Computed values

With r2SCAN+rVV10, we obtain for an inhibitor layer of aniline (bound by aniline + Cl* → C6H6N* + HCl) on Cl-terminated Si(100)-(2×1), one Cl per surface dimer atom (surface cell area 1.18 nm², 0.8 molecules nm⁻²) (remark: this layer may not form) a fraction of surface area covered by the molecules' vdW spheres of 0.20, a diameter of the largest pinhole in the layer of 9.6 angstrom and a mean thickness of the molecular layer, from the surface to each molecule's top atom of 4.5 angstrom.
With r2SCAN-D4//ωB97X-D3(BJ), we obtain for gaseous CHF2O (name: difluoromethoxy radical) (remark: not checked against measurements) a vertical ionization potential of 12.78 eV, an adiabatic ionization energy (rearranged cation) of 7.42 eV, a VEA of 2.92 eV and a first VDE of the corresponding monoanion of 4.18 eV.
With r2SCAN+rVV10, we obtain for Br-adsorbed Cu(111) (θ = 18.2 Br/nm², initially adsorbate-free surface) (lateral cell area of 0.66 nm²) (remark: a rebuilt layer, which a real surface needn't reach) a mean Bader charge before modification of surface Cu bonded to 2 Br of the added atoms of -0.03 e, a mean QTAIM (Bader) atomic charge of surface Cu in the modified surface, 2 added Br attached of 0.27 e, a mean d(Cu–Cu) of intact back bonds, pre-modification, surface Cu receiving 2 added Br of 2.511 angstrom and a mean Cu–Cu back-bond length after modification, intact back bonds of surface Cu bonded to 2 added Br of 2.538 angstrom.
With r2SCAN-D4/SMD//B3LYP-D4 with 12 explicit outer waters, we obtain for the reaction [La(H2O)9]³⁺ + C4H4O6²⁻ ⇌ [La(C4H4O6)(H2O)7]⁺ + 2 H2O in aqueous solution (ligand, in any protonation state: L-tartrate) (remark: the same calculation in ωB97M-V/SMD missed its lab check; the method's mean absolute error on like measurements is 1.9 log units) a log stability constant (log₁₀ K) at 25 °C of 5.6.
With optB88-vdW//rev-vdW-DF2, we obtain for CHNH2/Rh(111) (remark: the same calculation in rev-vdW-DF2 missed its lab check) an E_f [CH4(g)/NH3(g)/H2(g) reference] of 0.58 eV.
Calculations on an In atom (bonded to 7 O; to 6 O without the defect; 3.96 Å from the defect) at interstitial H (charge -1; as a hydroxyl; nearest metals Zn at 2.4 Å, Ga at 2.5 Å, In at 2.7 Å, In at 2.7 Å and In at 2.7 Å) in amorphous phase of In-Ga-Zn-O with 2:1:3 cation stoichiometry with r²SCAN (remark: such values missed their lab check, which had only other elements; a learned potential made the glass; metals trap two of the electrons, and in HSE06 such forms are almost never as stable as charge +1; includes a lasting rearrangement of the glass) yield a C_Q(¹¹⁵In) of -250 MHz and an electric-field-gradient (EFG) asymmetry η of 0.43.
Calculations on a C atom (bonded to 3 H and N; 1.9 Å above the adsorbate-free surface's top heavy atom; one of 7 alike) of intact adsorbed Sn(NMe2)4 on O(2×2)/Ru(0001) surface with hcp-site O at 1/4 ML coverage (adsorbed at an areal density of 0.99/nm²) with PBEsol ΔSCF on r2SCAN+rVV10 geometries (remark: not checked against measurements; at best metastable, as a reacted form is lower; a bond of the surface opens) yield a C 1s core-electron binding energy shift (ΔCEBE) relative to C attached to 3 H and one N in gaseous TDMASn, corrected by adding the work function of the surface without adsorbates of -1.22 eV.
Calculations on an F atom (bonded to C; one of 5 alike) of intact adsorbed hexafluoroacetylacetone (enol) on bare m-ZrO2(-111) surface (adsorbed at an areal density of 0.75/nm²) with HSE06 ΔSCF on r2SCAN+rVV10 geometries (remark: its lab check passed, but had no case like this; at best metastable, as a reacted form is lower) yield a F 1s core-electron binding energy (CEBE) from the adsorbate-free substrate's vacuum level on a scale anchored to one measured line of 693.15 eV.
Calculations on single Ir atom on unsupported 1H-phase MoSe2 monolayer with one substitutional O at an upper-face Se site with r2SCAN+rVV10 (remark: not checked against measurements) yield a trans-sheet penetration energy barrier measured from the deepest adsorption or binding site of 1.60 eV.
Calculations on nitrogen substituting for oxygen in amorphous gallium zinc oxide with Ga:Zn = 2:1 (O site, originally CN = 3 with r(O–Ga) = 1.84, 1.86, 1.87 Å, EC − EF = 0, w.r.t. ½N2 and ½O2) with r²SCAN (remark: a learned potential made the glass; not checked against measurements, and a related check on crystals missed; one site in one model) yield an E_f (q = +1) of 5.92 eV and an E_f (q = -1) of 3.23 eV.
Calculations on an O atom (bonded to 1 In and 3 Zn; 3.91 Å from the defect) at an O vacancy (charge +2; the missing O was bonded to 2 In and 2 Zn; nearest metals In at 1.6 Å, Zn at 2.8 Å, In at 2.8 Å, Zn at 3.2 Å and Zn at 3.2 Å) in amorphous In-Zn oxide (In:Zn = 1:3) with r²SCAN (remark: such values missed their lab check; a learned potential made the glass; includes a lasting rearrangement of the glass) yield a nuclear quadrupole coupling constant C_Q of ¹⁷O of -1.60 MHz and an electric-field-gradient (EFG) asymmetry η of 0.83.
With B2GP-PLYP-D3(BJ)//ωB97X-D3(BJ), we obtain for the gas-phase dissociative ionization e⁻ + Mg(EtCp) → Mg⁺ + EtCp + 2 e⁻ (remark: not checked against measurements) a thermochemical threshold at 0 K of 9.44 eV.
Calculations on the fluorine–arsenic complex (F_i–As_Si) in α-quartz SiO2 (charge 0, atom: O with 1 Si at 1.65 Å and 1 As at 1.73 Å, 1.7 Å from the defect) with HSE06 ΔSCF on r2SCAN geometries (remark: such values missed their lab check) yield an O 1s binding energy shift with respect to the pristine bulk of 0.19 eV.
Calculations on V at an Ta site in a-Ta36Si14N50 (site average) with r²SCAN (remark: not checked against measurements; a learned potential made the glass; only 1 site gave a value; sites were chosen for an easy hop of the host's atom) yield a binding energy to a neighboring Ta vacancy (positive = attractive) of -0.86 eV, an energy barrier for hopping into an adjacent Ta vacancy of 0.70 eV and a vacancy-hop activation energy relative to Ta self-diffusion (migration barrier difference minus binding energy) of 0.55 eV.
Calculations on an In atom (neighbours O at 2.07, 2.08, 2.14, 2.21, 2.38 and 2.38 Å; nearest metal Zn at 3.07 Å; 2.69 Å from the defect) at interstitial H (charge +1; as a hydroxyl; nearest metals Ga at 2.5 Å, Ga at 2.5 Å, In at 2.7 Å, In at 2.7 Å and In at 3.0 Å) in a-InGaZnO4 (cooling rate 3 K/ps) with r²SCAN (remark: such values missed their lab check, which had only other elements; a learned potential made the glass) yield a C_Q(¹¹⁵In) of 291 MHz and an electric-field-gradient (EFG) asymmetry η of 0.28.
With HSE, we obtain for O vacancy with 2 added F atoms near the amorphous HfO2/amorphous In2O3 interface (at a depth of 2.4 Å in amorphous In2O3 from interface 1) (remark: one site in one model; a lower structure may be missing; not checked against measurements) a passivation energy with respect to molecular F2 for EF at midgap of amorphous In2O3 (exothermic < 0) of -4.41 eV and a ΔE_rxn for passivation from 2 HF releasing H2 (exothermic negative), at mid-gap EF of amorphous In2O3 of 1.40 eV.
Calculations on a vacancy on the aluminum sublattice in wurtzite AlN (spin-polarized, total moment 3 μB at charge state 0 and 2 μB at charge state -1) with HISS (remark: such values missed their lab check) yield a lattice relaxation energy in charge state 0, starting from the relaxed structure of charge state -1 of 0.81 eV, a SHR in charge state 0, from the geometry of charge state -1 of 12, an effective vibrational quantum ħΩ at charge 0 along the generalized coordinate Q between charge states 0 and -1 of 59 meV, a lattice relaxation energy in charge state -1, starting from the relaxed structure of charge state 0 of 0.83 eV, a SHR in charge state -1, from the geometry of charge state 0 of 12 and an effective vibrational quantum ħΩ at charge -1 along the generalized coordinate Q between charge states 0 and -1 of 62 meV.
Calculations on Br⁺ fragment ion production via e⁻ + AlBr2 → AlBr + Br⁺ + 2e⁻ in the gas phase with CCSD(T)//ωB97X-D3(BJ) (remark: not checked against measurements) yield a thermochemical threshold at 0 K of 13.97 eV.
Calculations on gaseous CH2CCl with ωB97M-V//ωB97X-D3(BJ) (remark: not checked against measurements) yield an adiabatic electron affinity (AEA) of 1.76 eV.
Calculations on sodium in an interstitial position in sapphire (Al2O3) (charge state +1, free-carrier scattering neglected, defect concentration 1 × 10²⁰ cm⁻³, directionally averaged) with r2SCAN + T-matrix and Boltzmann transport (remark: this method missed its lab check on dopants that give free carriers; the defect's scattering is probably a little low) yield a κph at room temperature for a 20 nm phonon-boundary scattering length of 11.4 W/m·K, a κph at room temperature for a 100 nm phonon-boundary scattering length of 18.9 W/m·K and a κph at room temperature for a 1000 nm phonon-boundary scattering length of 28.5 W/m·K.
With r²SCAN, we obtain for a substitutional oxygen impurity at the nitrogen site in α-GaN (net charge +1 e) a minimum principal value of the onsite force-constant tensor Φii of the oxygen atom of 11.1 eV/Å², an intermediate principal on-site spring constant k_mid of oxygen of 11.1 eV/Å² and an on-site spring constant k_max of oxygen in the direction of greatest stiffness of 11.2 eV/Å².
With CCSD(T)//PBE0-D3(BJ), we obtain for the gas-phase reaction PbEt4 → PbHEt3 + C2H4 (remark: not checked against measurements) a reaction enthalpy at 298 K of 99.9 kJ mol⁻¹.
With r2SCAN+rVV10//rev-vdW-DF2, we obtain for the reaction Mo(C2H5)Cp2Cl* → Mo(C2H4)Cp2Cl* + H* on Mo(110) (remark: the same calculation in rev-vdW-DF2 missed its lab check; the barrier may be far too high, as the path may not begin at the reactant's lowest pose; only an estimate, as no saddle converged) a forward activation barrier from the adsorbed reactant of 0.48 eV.
Calculations on the bound Cl–vacancy pair, with the vacancy on the Rh site, in RhAl (space group Pm-3m) (Cl with 8 Al and 5 Rh neighbors, incl. vacancy formation, μ_Cl from HCl with H2 released, μ_Rh from pure Rh) with r²SCAN (remark: not checked against measurements) yield an E_sol (no ZPE) of 5.81 eV and a heat of solution with zero-point correction of 5.79 eV.